Computed values

| crystal | symmetry | system | functional | remark | result |
|---|---|---|---|---|---|
| strontium tin oxide | Imma | tungsten at the tin position, 1 out of 6 | r2SCAN meta-GGA | - | unit-cell parameter a 5.696 Å; b 8.081 Å; lattice parameter c 5.748 Å; mean dopant-site bond length (CN = 6) 2.037 Å; volumetric strain based on volume per atom -0.264 % |
| S2SeSn6Te3 | C2/m | - | r2SCAN+rVV10 | - | theoretical E_LUMO − E_HOMO 0.000 eV |
| Mg4NiRh | I422 | (100)-oriented surface, film 9.3 angstroms in thickness | r2SCAN+rVV10 | doubtful | density of electronic states g(E) within roughly 0.2 eV on either side of the Fermi level 0.439 states/eV per atom |
| CoCuMo3Nb3 | R3 | lithium at the copper position, 1 out of 4 | PBEsol+DMFT | - | largest screened d-shell local moment in the paramagnetic phase 0.438 μB; largest instantaneous d-electron local moment 1.788 μB |
| tetrapalladium sulfide | P-421c | - | HSE06 hybrid DFT | - | theoretical band gap 0.00 eV |
| BiCsNaTl | R3m | tin at the bismuth position, 1 out of 8 | r2SCAN meta-GGA | - | theoretical widest gap in the density of states around EF 0.333 eV; theoretical E_LUMO − E_HOMO 0.000 eV |
| IrV8 | I4/mmm | (100)-oriented surface, film 13.3 angstroms in thickness | DFT (PBEsol) | - | E_surf 3.23 J/m2 |
| La3Ru2Zn9 | C2/m | strontium at the lanthanum position (17-fold site), 1 out of 6 | DFT (PBEsol) | - | energy of substitution 0.97 eV |
| BaCa3Sr2 | P4/mmm | - | DFT (PBEsol) | - | ΔEf 0.03 eV atom⁻¹ |
| Al2Mg2Se3Te2 | P-3m1 | 2D slab, number of layers: 1 | HSE06+D3 | - | E_vac − E_CBM 2.79 eV |
| BaNiSi2 | P21/m | - | HSE06 hybrid DFT | - | theoretical band gap 0.00 eV |
| ordered Hg0.2Zn0.8S0.2Te0.8 | R3m | (11-20)-oriented surface, film 6.4 angstroms in thickness | HSE06 hybrid DFT | - | theoretical band gap 2.33 eV |
| NaMgCuF6 | P312 | (11-20) surface, 10.3 Å film | HSE06 hybrid DFT | - | vertical distance between the film's topmost and bottommost nuclei 9.590 Å |
| Au10SrZn2 | P-1 | neutral gold-site vacancy (14-fold site), 26-atom supercell, referenced to the pure elements | DFT (PBEsol) | - | E_f 0.54 eV |
| Ag5Cl5Hg4P8 | C2/m | neutral silver-site vacancy (3-fold site), 44-atom supercell, referenced to the pure elements | DFT (PBEsol) | doubtful | E_f 1.07 eV |
| AgAu2 | Cmcm | (100)-oriented surface, film 8.2 angstroms in thickness | WC | - | work function φ 4.72 eV |